{"formula": "gaseous BMe(OH)", "case": "name: hydroxo(methyl)boron", "xc": "ωB97X-D3(BJ)", "boron–carbon distance [Å]": 1.566, "boron–oxygen distance [Å]": 1.348, "carbon–boron–oxygen angle [deg]": 123}
{"formula": "gas-phase reaction WO(OiPr)4 → WO(OiPr)3 + OiPr", "xc": "r2SCAN-D4//PBE0-D3(BJ)", "remark": "not checked against measurements", "bond dissociation enthalpy (BDE) at 298 K [kJ/mol]": 376.3}
{"formula": "B4 zinc monoxide", "case": "fluorine–copper complex (F_O–Cu_Zn), charge +1, spin 1/2, about Cs symmetry, nucleus: Zn with 4 O at 1.96 to 2.01 Å, 3.15 Å from the atom with the most spin, mean of 2 alike", "xc": "PBEsol on HSE06 geometries", "CQ(⁶⁷Zn) [MHz]": 8.68, "∫(ρ↑ − ρ↓) dV over the atom's Voronoi cell [electrons]": 0.010}
{"formula": "amorphous phase of In-Ga-Zn-O with 1:2:1 cation stoichiometry", "case": "O atom (bonded to 3 In and 1 Ga; 3.02 Å from the defect) at an O vacancy (charge 0; the missing O was bonded to 1 In, 2 Ga and 1 Zn; nearest metals In at 1.4 Å, Ga at 1.8 Å, Zn at 2.5 Å, Ga at 2.5 Å and Ga at 3.5 Å)", "xc": "r²SCAN", "remark": "not checked against measurements; a learned potential made the glass; with the core hole its sign may differ", "initial-state ΔBE(O 1s) vs. the O mean in the defect-free film [eV]": 0.13, "O 1s BE shift (initial state only, same atom, defective minus pristine) [eV]": -0.04}